DFT results

crystal	system	theory	remark	E(+1/0) − E_V, with E_V of amorphous Al2O3 [eV]
V_O near the a-Al2O3/a-SiO2 interface	4.4 Å deep in the a-Al2O3 layer measured from interface 1, bonded to 3 Al	HISS	one site in one model; a metastable level in HSE06; includes a wider rearrangement of the stack; the same calculation in HSE06 missed its lab check	4.22